First-principles data

crystal & space group & system & functional & remark & result \\
\hline
amorphous InGaZnO4 & - & In atom (bonded to 5 O at 2.09 to 2.24 Å), defect-free, quenched sample 2 & DFT (r2SCAN) & such values missed their lab check, which had only other elements; a learned potential made the glass & quadrupole coupling C_Q of ¹¹⁵In -189 MHz; field-gradient asymmetry η 0.55 \\
Cl-substituted α-quartz SiO$_{2}$(0001) (1.4 O nm⁻² removed from the clean siloxane surface, 2 Cl added per O removed) & - & surface area of 1.44 nm² per cell & HSE06//r2SCAN+rVV10 & a rebuilt layer, which a real surface needn't reach & shift of the vacuum level from the unmodified surface (against the potential deep in the slab) 0.05 eV \\
Si & - & pair made of a substitutional B dopant and a substitutional S dopant (B$_\text{Si}$–S$_\text{Si}$), q = 0, S = 1/2, approximately C_3v symmetry & r2SCAN on HSE06 geometries & probably depends on the cell's size & net spin on all the B atoms 0.28 electrons; net spin on all the S atoms 0.02 electrons; net spin on all the Si atoms 0.69 electrons \\
Co-doped Σ5 (310)[001] symmetric tilt grain boundary in fcc Cu & - & substitutional solute on the Cu site, 4.95 atoms nm⁻² & PBEsol + Landauer transport & the same calculation in r2SCAN missed its lab check on pure metals' clean boundaries; the functionals differ widely on the added resistance; what a magnetic solute adds depends strongly on the functional & specific resistance added to the clean boundary's 0.31 fΩ m²; specific resistance 0.462 fΩ m²; mean electron reflection probability 34.6 %; Landauer conductance per area 0.7502 ×10¹⁵ S/m² \\
gaseous GaMe3(AsH3) & - & name: (arsine)trimethylgallium & CCSD(T)//ωB97X-D3(BJ) & not checked against measurements; the ion is at best metastable; a dipole-bound anion wouldn't show in this basis & adiabatic electron affinity -0.03 eV \\
fluorine incorporated in place of oxygen in an amorphous In-Zn-O network (In-to-Zn ratio of 2 to 1) & - & O site originally coordinated by four In atoms at 2.13, 2.17, 2.18 and 2.24 Å & HSE06 (relaxed in HSE06) & a learned potential made the glass; not checked against measurements; one site in one model; the glass itself moved as HSE06 relaxed it & reaction energy of filling the O vacancy (negative if favourable) (from ½F2, charge +2 when empty and +1 when filled, Fermi level at the conduction band minimum) -3.30 eV \\
amorphous mixed oxide of indium, gallium and zinc in the atomic proportions 1:3:2 & - & Ga atom (with a share of the trapped electrons; neighbours O at 1.86, 1.87 and 1.89 Å; nearest metal Ga at 2.40 Å; 2.95 Å from the defect) at interstitial H (charge -1; as a hydroxyl; nearest metals Zn at 2.6 Å, In at 2.6 Å, In at 2.7 Å, Ga at 3.0 Å and Ga at 3.1 Å) & HSE06 ΔSCF on r2SCAN geometries & not checked against measurements; a learned potential made the glass; metals trap two of the electrons, and in HSE06 such forms are almost never as stable as charge +1; without the cell's charged background, about 0.2 eV higher per unit of positive charge & core-level Ga 2p binding-energy shift (relative to its element's mean in the defect-free film) -0.65 eV \\
amorphous mixed oxide of indium, gallium and zinc in the atomic proportions 4:1:1 & - & O atom (bonded to 2 In and 2 Zn; 3.40 Å from the defect) at interstitial H (charge -1; as a hydroxyl; nearest metals Zn at 2.3 Å, Ga at 2.5 Å, In at 2.5 Å, Zn at 2.7 Å and Ga at 2.8 Å) & HSE06 on r2SCAN geometries & such values missed their lab check; a learned potential made the glass; it may ionize in a larger cell; metals trap two of the electrons, and in HSE06 such forms are almost never as stable as charge +1 & quadrupole coupling C_Q of ¹⁷O 1.42 MHz \\
gas-phase formation of CH$_{3}$SiH(CH$_{3}$)SiH$_{3}$ and CH$_{4}$ from SiH(CH$_{3}$)$_{3}$ and SiH$_{4}$ by silylation & - & - & ωB97M-V//ωB97X-D3(BJ) & not checked against measurements & activation enthalpy at 298 K (from separated reactants, singlet path) 320.2 kJ/mol \\
gaseous TiCl4(NCMe)⁺ & - & doublet, cation of: (acetonitrile)tetrachlorotitanium & ωB97X-D3(BJ) & - & zero-point energy 1.452 eV \\
polar orthorhombic (Pca21) ZrO2 with Sc on 6.25% of the cation sites and Mo on 3.12% of the cation sites & - & stress-free, one quasi-random Zr29Sc2MoO64 cell, single domain, axis 1 the long one and 3 along the polarization as counted from fluorite & r2SCAN+rVV10 & not checked against measurements & piezoelectric constant e33 -1.90 C/m²; piezoelectric constant e31 -2.31 C/m²; piezoelectric constant e32 -2.19 C/m²; piezoelectric constant e15 -0.33 C/m²; piezoelectric constant e24 0.74 C/m² \\
(2×1)-reconstructed Ge(100) surface with each dimer capped by one OH and one H and all OH on the same side of the row & - & band of the rock of CH3 bonded to N (mixed with the antisymmetric deformation of CH3 bonded to N; the highest in wavenumber of 3 such; 3 modes per cell) at the reacting site after the step O-H* + Hf(NMe2)4 → O-Hf(NMe2)3* + HNMe2, in-plane cell area of 1.3 nm² & r2SCAN+rVV10 & not checked against measurements; this method's intensities are noisy on Si and Ge, and weak ones by twofold or more; the product may have lower forms & infrared intensity (per cell, field normal to the surface) 19 km/mol \\
alpha-Ti & - & substitutional Nb dopant (Nb$_\text{Ti}$) & DFT (PBEsol) & this method missed its lab check & relaxation volume 1.3 Å³; slope of the formation energy with tensile biaxial strain in the (001) plane 7 meV/%; slope of the formation energy with tensile strain under uniaxial stress along [100] 2 meV/% \\
pair of neutral Cl and Hg atoms in vacuum & - & b = 0 trajectory on the lowest electronic state found, as a function of relative translational energy & scalar-relativistic MP2 & not checked against measurements & distance of closest approach (at 1 eV) 1.925 Å; distance of closest approach (at 3 eV) 1.808 Å; distance of closest approach (at 10 eV) 1.606 Å; distance of closest approach (at 30 eV) 1.371 Å; distance of closest approach (at 100 eV) 1.091 Å; distance of closest approach (at 300 eV) 0.852 Å \\
amorphous In-Ga-Zn oxide (In:Ga:Zn = 5:1:6) & - & O atom (bonded to 3 In; to 4 In without the defect; 3.26 Å from the defect) at an O vacancy (charge 0; the missing O was bonded to 3 In; nearest metals In at 1.3 Å, In at 2.2 Å, In at 3.0 Å, Zn at 3.3 Å and In at 3.3 Å) & LAK on r2SCAN geometries & such values missed their lab check; a learned potential made the glass; includes a lasting rearrangement of the glass & quadrupole coupling C_Q of ¹⁷O 5.13 MHz \\
near-interface oxygen vacancy in a-SiO$_{2}$/a-InGaZnO$_{4}$, structural model 2 & - & distance to interface 2 = 4.4 Å, in a-SiO$_{2}$, Si coordination number 2 & TASK & one site in one model; the same calculation in HSE06 missed its lab check & transition level above valence band of amorphous InGaZnO4 (+2/0) 0.79 eV \\
the reaction Ni(cyclo[C(CHCH3)CHCHCHCH])(EtCp)* → Ni(EtCp)* + cyclo[C(CHCH3)CHCHCHCH]* on Ni/Si-terminated NiSi(111) & - & - & RPBE//rev-vdW-DF2 & this method puts whole depositions too far uphill & reaction energy (each species adsorbed separately) -1.63 eV \\
ferroelectric orthorhombic HfO$_{2}$ & - & Li-on-Hf substitution (Li$_\text{Hf}$), μ$_{i}$ = μ$_{i}$(pure element) for every species & rev-vdW-DF2 with HSE06 band edges & not checked against measurements & formation energy with Fermi level in mid gap 5.77 eV; most stable charge with Fermi level in mid gap -3 e \\
bare (111)-oriented rhodium surface & - & C atom (bonded to H, 2 C and Hf; one of 5 alike) of intact adsorbed HfCp(NMe2)3, surface coverage 1.01 nm⁻² & r2SCAN ΔSCF on r2SCAN+rVV10 geometries & not checked against measurements; the hole is probably overscreened in this small cell; a charge-transfer final state, so the main line may lie higher & core-level C 1s binding-energy shift (relative to C bonded to H, 2 C and Hf in gaseous HfCp(NMe2)3, after adding the adsorbate-free surface's work function) 0.39 eV; final-state (screening) part of the C 1s shift (relative to C bonded to H, 2 C and Hf in gaseous HfCp(NMe2)3, after adding the adsorbate-free surface's work function) -1.55 eV \\
Si$_{2}$W(112) surface & I4/mmm, #139 & outer planes as cut: Si/W/Si/Si at depths of 0.0/0.7/1.3/2.0 Å, axes: 3.2 × 3.2 × 7.9 Å & rev-vdW-DF2 & not checked against measurements & surface energy 2.59 J/m² \\
polar orthorhombic (Pca21) ZrO2 with Ga on 12.5% of the cation sites and compensating vacancies on 3.12% of the O sites & - & stress-free, one quasi-random Zr28Ga4O62 cell & r2SCAN+rVV10 & the polar phase is strongly distorted & volume per cation site 33.68 Å³; mean polar displacement of the anions from their fluorite sites 0.176 Å \\
AlPd$_{2}$ & Pnma, #62 & - & rev-vdW-DF2 & - & highest phonon frequency, without LO-TO splitting 312 cm-1; zero-point energy 0.032 eV/atom; vibrational entropy at 298 K per mole of formula units 98.9 J/(mol K) \\
Ru (0001), bare & - & reaction C2H5O* + H2 → EtOH + H* at a full inhibitor layer of ethanol (bound by EtOH → C2H5O* + ½ H2; 5.7 per nm²), 1.57 nm² supercell, gas pressure 10 Pa & transition-state theory on r2SCAN+rVV10 & this method missed its lab check on layers' densities and losses; a barrierless path may exist; a higher saddle may lie on the way & log10 of the reverse rate constant in s⁻¹ (250 °C) 6.7; log10 of the reaction probability per collision (250 °C) -2.0 \\
Cu interstitial in a-Nb$_{2}$O$_{5}$ & - & charge: +2, configurational average over supercells & DFT (r2SCAN) & a learned potential made the glass & Bader charge of Cu (at the start of migration) 1.26 e; net spin moment (at the start of migration) 1 μB; distance from Cu to its nearest atom (at the start of migration) 1.94 Å; strain energy of the glass (at the start of migration) 2.20 eV \\
amorphous mixed oxide of indium, gallium and zinc in the atomic proportions 2:1:1 & - & In atom (bonded to 5 O; 3.85 Å from the defect) at interstitial H (charge +1; as a hydroxyl; nearest metals In at 2.4 Å, In at 2.5 Å, Ga at 2.6 Å, In at 2.8 Å and In at 3.0 Å) & DFT (r2SCAN) & such values missed their lab check, which had only other elements; a learned potential made the glass & quadrupole coupling C_Q of ¹¹⁵In 264 MHz; field-gradient asymmetry η 0.60 \\
bulk ZnCl$_{2}$ crystal & Pna21 & etch reaction ZnCl2(s) + H(Me2amd)(g) → ZnCl(Me2amd)(g) + HCl(g) (Me2amd = N,N'-dimethylacetamidinate) & RPBE//r2SCAN+rVV10 & only r2SCAN+rVV10 has a lab check's verdict & overall reaction energy per atom removed 1.07 eV \\
gas-phase dissociative ionization e⁻ + PhCOOH → C7H5O2⁺ (SMILES [O]C(=O)c1ccccc1) (rearranged) + H + 2 e⁻ & - & parent molecule: benzoic acid & r2SCAN-D4//ωB97X-D3(BJ) & - & thermochemical threshold energy at 0 K 11.95 eV \\
gas-phase ion-pair formation e⁻ + SnCpMe3 → SnCpMe2⁺ + CH3⁻ + e⁻ & - & - & r2SCAN-D4//ωB97X-D3(BJ) & not checked against measurements & thermochemical threshold energy at 0 K 8.67 eV \\
pair of neutral Y and Pb atoms in vacuum & - & lowest electronic state found, classical scattering, repulsive part of the potential, Y projectile on a stationary Pb target, lab-frame energy & scalar-relativistic r2SCAN & not checked against measurements & nuclear stopping cross section (at 143 eV) 348 eV Å²; nuclear stopping cross section (at 429 eV) 656 eV Å²; nuclear stopping cross section (at 1429 eV) 1240 eV Å²; nuclear stopping cross section (at 4287 eV) 2040 eV Å² \\
2-atom Pd cluster on clean W$_{2}$N(001) in the tetragonal β-Mo$_{2}$N structure type & - & lowest-energy structure found, unreacted with the surface & RPBE & the same calculation in r2SCAN+rVV10 missed its lab check; rests on an intact structure that is metastable against reacting with the surface; the flat form may be barely stable, or a saddle; the surface is metastable, as it has a lower form & binding energy per atom against isolated adatoms (positive if bound) -0.64 eV; energy to detach one atom as an isolated adatom -1.27 eV; binding energy per atom against free atoms (positive if bound) 3.07 eV \\
AuIn$_{2}$Na & Cmcm, #63 & at the r2SCAN equilibrium geometry, lattice constants ordered a < c < b & r2SCAN+SOC & - & ballistic conductance per area (across the (111) plane) 0.410 ×10¹⁵ S/m² \\
amorphous In-Ga-O with In:Ga = 1:1 & - & O atom (bonded to 2 In and 2 Ga; 3.37 Å from the defect) at an O vacancy holding one H (charge +1; as H on metal; the missing O was bonded to 3 In and 1 Ga; nearest metals Ga at 1.9 Å, In at 2.2 Å, In at 2.5 Å, In at 2.8 Å and In at 3.2 Å) & HSE06 on r2SCAN geometries & such values missed their lab check; a learned potential made the glass & quadrupole coupling C_Q of ¹⁷O 2.25 MHz \\